First-principles data

Q: What does LAK give for Ag4Al3GaO8 in R-3m, rhombohedral?
A: The hole mass (harmonic mean over directions) is 0.835 m_e.

Task: estimate the PET-OMat-S+D3(BJ) (machine-learned potential) result for an atomically thin sheet of BiSbTe3 in R3m, rhombohedral (layer count 1).
Answer: cleavage energy 0.39 J/m²

Task: estimate the HSE06@PBE result for a (010)-oriented surface of baddeleyite-type HfO2 (thickness t = 10.3 Å).
Answer: ionization potential 4.84 eV

Q: What does PBE give for InGaS3 in R3c?
A: The transverse speed of sound in a polycrystal is 1.959 km/s and the elastic Debye temperature is 239.6 K.

Q: What does PBE+D3(BJ) give for Al incorporated on the Sn sublattice (Al_Sn) in a sheet of ZnSnBr6 (substitution level 1/4) (remark: doubtful: it includes the strain energy of another functional's geometry)?
A: The substitution energy is -0.40 eV.

Task: estimate the PBE result for a neutral interstitial F atom (F_i) in Ba2TiPbO6 in P4mm, tetragonal (30-atom cell, chemical potentials of the pure elements).
Answer: formation energy -0.65 eV

Q: What does LDA give for Al3BN4 in P-6m2, hexagonal (remark: doubtful: it relaxed to a cell whose proportions differ from the given one's by over 8%)?
A: The volume is 11.0 Å³ per atom.

Q: What does PBE give for the (100) surface of GeSiN2O in P21 (19.2 Å film) (remark: doubtful: it includes the strain energy of another functional's geometry)?
A: The surface energy is 1.62 J/m².

Q: What does PBEsol give for LaGaSb2 in C2221, orthorhombic?
A: The lattice constant a is 4.329 Å, the lattice constant b is 22.70 Å, the lattice constant c is 4.364 Å, the density is 7.001 g/cm³, the mean distance to the nearest neighbour is 2.909 Å and the shortest distance between two atoms is 2.552 Å.

Task: estimate the PBEsol result for a neutral Ga-site vacancy (V_Ga) (next to 4 As) in Ga2AlAs2Sb in Imm2, orthorhombic (calculated in a cell of 30 atoms) (remark: doubtful).
Answer: net spin moment of the cell 0.136 μB and largest spin moment on one atom 0.007 μB

Task: estimate the PBEsol result for a neutral Ga-site vacancy (V_Ga) (site 5 of 5) in InGa5N6 in Cm, monoclinic (calculated in a cell of 36 atoms).
Answer: mean outward shift of the defect site's first shell of neighbours 0.196 Å and largest shift of a host atom 0.285 Å

Q: What does rVV10 give for Sb incorporated on the Te sublattice (Sb_Te) (site 4 of 4) in Mo3ReTe8 in Pmm2, orthorhombic (6.25% Sb substitution)?
A: The density of states within about 0.4 eV of the Fermi level is 0.461 states/eV per atom.